WC predicts that Cd on the Bi site (site 1 of 2) in bismuth tantalate (space group P-1) (substituted fraction x = 1/4) (remark: doubtful: the moment doesn't fit the electron count, so bands are partly filled on this k-mesh) has a net spin moment of the cell of 0.876 μB and a largest spin moment on one atom of 0.161 μB.